| Crystal | Symmetry | System | Theory | Remark | Result |
|---|---|---|---|---|---|
| rutile GeO2 | P42/mnm | N on O's site next to N on O's site, charge -1, C1 symmetry, local vibrational mode: the highest of 2 | DFT-r2SCAN | - | fraction of the mode's kinetic energy on the defect N atom that is closer to its nearest Ge 0.78; mode KE fraction on one nearby O 0.10; fraction of the mode's kinetic energy on the defect N atom that is farther from its nearest Ge 0.03; angle between the c axis and the displacement of the defect N atom with the shorter nearest-Ge distance 86 ° |
| θ-TaN(0001), with a full layer of NH in the places of the next N | - | Si atom (in C3H9Si; bonded to 3 C, and to N of the surface) of the adsorbed product of the step N-H* + SiMe3(NMe2) → N-SiMe3* + HNMe2, coverage 1.12 per nm² | r2SCAN ΔSCF on r2SCAN+rVV10 geometries | not checked against measurements; an idealized termination; the program warned about the relaxation's electronic state; the slab is probably too thin, so it may be 0.4 eV off; the product may have lower forms; the hole is probably overscreened in this small cell | core-level Si 2p3/2 binding-energy shift (relative to Si bonded to N and 3 C in gaseous SiMe3(NMe2), after adding the adsorbate-free surface's work function) -2.49 eV; final-state (screening) part of the Si 2p3/2 shift (relative to Si bonded to N and 3 C in gaseous SiMe3(NMe2), after adding the adsorbate-free surface's work function) -1.94 eV |
| lone calcium adatom on suspended monolayer 1H-MoSe2 with one Mo and three of its coordinating Se atoms missing, cut from the upper surface | - | - | rev-vdW-DF2 on r2SCAN+rVV10 geometries | the same calculation in r2SCAN+rVV10 missed its lab check; the saddle is unconfirmed | transition-state energy relative to the isolated atom, for passage through the sheet -2.80 eV; energy relative to an adatom on the pristine sheet at the transition state for passing through -1.78 eV |
| a single W adatom on two layers of pseudomorphic Cu on W(110) | - | - | r2SCAN+rVV10 | not checked against measurements; a lower route may have been missed; the adatom is metastable, as it's lower once it enters or rearranges the surface; the adatom is partly embedded, or the surface buckles under it; probably depends on the cell's size; functionals disagree on its spin; the added element's arrangement is assumed | minimum activation energy for surface diffusion by hopping 0.496 eV |
| ScF3(100) at its fivefold site | - | reaction Sc* + 3 F* + NH3(g) → Sc vacancy + ScF2(NH2)(g) + HF(g) at a top Sc atom (originally bonded to 5 F), 1.62 nm² cell | ωB97M-V//r2SCAN+rVV10 | r2SCAN+rVV10 missed its lab check on which materials etch; includes a rearrangement of the surface; the vacancy's form may be peculiar to r2SCAN+rVV10 | overall reaction energy per removed atom 6.70 eV |
| O-site Cl dopant in a-InGaZnO4 (270 K/ps quench) | - | charge +1, as a chloride ion, with Cl bonded to Ga at 2.26 Å, Zn at 2.41 Å, Zn at 2.73 Å | DFT-r2SCAN | a learned potential made the glass | highest defect-mode frequency in the harmonic, fixed-host approximation 286 cm-1; Bader effective charge of that Cl -0.64 e |
| bromellite (beryllium monoxide) | - | Ta at an interstitial site (Ta_i) | r2SCAN with HSE06 band edges | a lower state may be missing; not converged with the cell's size; spin-orbit coupling matters here, and is left out; less sure for a partly filled d or f shell; the host's gap may be too narrow | (-/2-) double acceptor level above the valence band 7.96 eV; (-/2-) double acceptor level below the conduction band 1.61 eV |
| amorphous mixed oxide of indium, gallium and zinc in the atomic proportions 3:1:2 | - | hydroxyl's O at interstitial H (charge +1) | LAK ΔSCF on r2SCAN geometries | a learned potential made the glass; without the cell's charged background, about 0.2 eV higher per unit of positive charge; some sites aren't minima in HSE06; some sites include a lasting rearrangement of the glass | mean O 1s binding energy of 29 sites minus that of all O atoms in the defect-free film 1.61 eV; O 1s chemical shift with respect to the average O 1s binding energy in the defect-free film, lowest of 29 sites 0.85 eV; O 1s chemical shift with respect to the average O 1s binding energy in the defect-free film, highest of 29 sites 2.21 eV; O 1s core-level shift (CLS) from the mean O 1s binding energy of the defect-free film, averaged over the 9 sites with 2 In and 1 Zn nearest neighbours 1.66 eV; average O 1s chemical shift for oxygen bonded to 3 In (6 sites, relative to the mean oxygen binding energy in the defect-free film) 1.69 eV |
| wurtzite gallium mononitride | P6_3mc, No. 186 | Zn incorporated on the Ga sublattice neighboring As incorporated on the N sublattice (ZnGa–AsN), charge -1, atom: Ga with 3 N at 1.94 to 1.95 Å and 1 As at 2.24 Å, 2.2 Å from the defect | HSE06 ΔSCF on r2SCAN geometries | such values missed their lab check, which had only other elements | Ga 2p core-level shift relative to the perfect crystal -0.60 eV |
| alpha-cristobalite SiO2 (101) surface carrying 4.9 × 10¹⁴ single silanols/cm² | - | band of the umbrella of CH3 bonded to Si (3 modes per cell) at the reacting site before the step O-SiMe3* + SiH2(NEt2)2 → O-SiH2(NEt2)* + SiMe3(NEt2) (earlier: SiMe3(NMe2) binds at O-H and loses NMe2 as HNMe2), 1.6 nm² per periodic cell | rev-vdW-DF2 | not checked against measurements | infrared intensity I⊥ (per cell, field perpendicular to the surface plane) 17 km/mol |
| the first transition state in the aqueous oxidation of the In-As bond of In(OH)2(H2O)-AsH2 (a cluster model of InAs) by H2O2 | - | 3 further explicit waters, etchant at 1 mol/L, multistep oxidation; at this point: As-O forms, O-O breaks and 2 H transfers | ωB97M-V/SMD//B3LYP-D4 | probably too high, as this functional overestimates saddles with a long O-O bond | q_IAO(leaving As) 0.00 e |
| hydroxylated monoclinic ZrO2(-111) at a bridging-OH density of 4.5 nm⁻² | - | ordered monolayer of the silanetriol C18H40O3Si (O-H* + R-Si(OH)3 → O-Si(OH)2R* + H2O, R = octadecyl) | rev-vdW-DF2 | not checked against measurements; the silanes aren't cross-linked; a small difference, which magnifies errors; at one density or more, includes a rearrangement of the surface; at one density or more, protons moved, so the layer isn't quite the equation's product | energy change per molecule added on taking the packing density from 2.25 to 4.51 per nm² (negative if energy is released) -2.0 eV |
| reaction MoCp2Cl2* → Mo(cyclo[CCHCHCHCH])CpCl2* + H* on Mo(110) precovered with 11.4 H per nm² | - | slab cell with a surface area of 1.75 nm² | rev-vdW-DF2 | - | length of the breaking C-H bond in the transition state 1.41 Å; imaginary frequency of the transition state (magnitude, rigid slab) 912 cm-1; net adsorbate charge at the transition state from Bader analysis -1.09 e; zero-point energy correction to the forward activation energy -0.23 eV |
| a 2-atom Mn cluster on β-Si3N4(10-10) with 4.5 NH2 and 4.5 NH per nm² | - | unreacted with the surface | rev-vdW-DF2 | the same calculation in r2SCAN+rVV10 missed its lab check; may include a change of the surface itself | E(heaped or upright) − E(flat-lying) 0.33 eV |
| Mg_Hf in the TiN(001)/m-HfO2(010)/TiN(001) stack with 7.5 excess O per nm² | - | site in the monoclinic-phase HfO2 film with 7 O bonds, 3.1 Å from the electrode's outermost plane at interface 1, 9.4×10¹³ cm⁻² | DFT-PBEsol | one site in one model | electron transfer to the electrode from the defect (QTAIM/Bader), number of electrons -0.62; charge state of the Mg atom by Bader charge partitioning 1.75 e |
| single interstitial Pd atom in a-Mo2C | - | relaxation started from the biggest holes in the network, averaged over sites | PBEsol on r2SCAN geometries | not checked against measurements; a learned potential made the glass | solution energy with respect to elemental bulk Pd 1.27 eV |
| Ge(001)-(2×1):H surface, apart from the reacting sites | - | reaction F* + H* → HF(g) (recombinative desorption) at neighbouring atoms of two dimers in one row (Ge-F and Sn-H), in-plane supercell area 2.56 nm² | transition-state theory on r2SCAN+rVV10 | this method missed its lab check on barriers | base-10 logarithm of the barrier-crossing rate constant in s⁻¹ at 300 °C -0.5; base-10 logarithm of the barrier-crossing rate constant in s⁻¹ at 400 °C 1.5; base-10 logarithm of the barrier-crossing rate constant in s⁻¹ at 500 °C 3.0 |
| GaP (F-43m) at 6.25% Se occupancy of the P site (1.5×10²¹ Se atoms per cm³) | - | periodic dopants in charge state q = 0, undoped lattice parameters from r2SCAN, w/o SOC | DFT-r2SCAN | the same calculation in HSE06 missed its lab check | optical effective mass of the undoped host in the rigid-band approximation at the same electron concentration 0.402 m0; rigid-band unscreened plasma energy of the pristine host at equal electron density 2.30 eV |
| zinc-blende GaAs | F-43m | Te on As's site next to a vacancy of Ga, charge -1, spin 1/2, about Cs symmetry, nucleus: As with 4 Ga at 2.45 to 2.47 Å, 4.05 Å from the atom with the most spin | DFT-HSE06 | sensitive to the k-mesh; rough, as it's sensitive to the k-mesh | arsenic-75 quadrupolar coupling constant CQ 9.62 MHz; asymmetry parameter η 0.53 |
| F_1 on Pd(100) | - | - | transition-state theory on RPBE with PBEsol's prefactor | the same calculation in r2SCAN+rVV10 missed its lab check on barriers; the slab's magnetism may be an artefact | site-to-site jump frequency per path along the easiest direction at 25 °C 8.6e+10 s⁻¹; site-to-site jump frequency per path along the easiest direction at 100 °C 2e+11 s⁻¹ |
| the aqueous cleavage of the Sn-N bond of SnF3-NHSn(OH)3 (a cluster model of the oxidised surface of a nitride of Sn) by H2O2 (keeping its O-O bond) | - | 3 further explicit waters, etchant at 1 mol/L, a path on which the metal first binds the new group | B3LYP-D4/C-PCM | this method missed its lab check; the metal has fewer neighbors than in many solids, so may react far more easily than its film; the metal may hold too few waters; ωB97M-V's barriers on metals are below measured ones; forms with a further bridge, which can be much lower, were left out | free energy difference at 25 °C between the two points that fix the ωB97M-V barrier (upper minus lower) 82.4 kJ/mol |
| the reaction Al(CH3CH(CH2)CH3)Cl* → Al(CH3CH(CH2)CH3)* + Cl* on Al/Ru-terminated RuAl(110) | - | - | harmonic transition-state theory on r2SCAN+rVV10//rev-vdW-DF2 | the same calculation in rev-vdW-DF2 missed its lab check on barriers; the slab's lower magnetic state isn't used | lg(k_fwd/s⁻¹) at 200 °C 9.7; lg(k_fwd/s⁻¹) at 300 °C 10.3; lg(k_fwd/s⁻¹) at 400 °C 10.7; 300 °C reverse rate constant per site at unit coverages, log10(k/s⁻¹) 11.0 |
| amorphous In-Ga-Zn oxide (In:Ga:Zn = 2:3:1) | - | O atom (of a hydroxyl; neighbours Ga at 2.00 Å (which has 5 O), In at 2.14 Å (6 O); H at 1.022 Å; 1.02 Å from the defect) at interstitial H (charge -1; as a hydroxyl; nearest metals In at 2.3 Å, Ga at 2.5 Å, Ga at 2.6 Å, Ga at 2.7 Å and Zn at 3.0 Å) | LAK ΔSCF on r2SCAN geometries | a learned potential made the glass; metals trap two of the electrons, and in HSE06 such forms are almost never as stable as charge +1; includes a lasting rearrangement of the glass; without the cell's charged background, about 0.2 eV higher per unit of positive charge | XPS chemical shift ΔEb of the O 1s level relative to its mean in the defect-free film 0.03 eV |
| amorphous HfO2 with 6.7 OH per nm², then modified (OH replaced by Br: 6.7 per nm²) | - | recoil ejection of HfBr2 from the surface, kick along the outward normal to the group HfBr2 as a whole, which has 2 Hf-O and 1 Hf-Br bonds to the surface and whose Hf lies 2.07 Å below the highest atom, 1.19 nm² cell at 0 K | r2SCAN molecular dynamics | not checked against measurements; it probably comes clear as an ion, and the cost of making it neutral is counted; may be off, as the trajectory didn't conserve energy well; a learned potential made the glass | est. post-escape outward K.E. of HfBr3O (recoil energy 11.31 eV) 0.04 eV |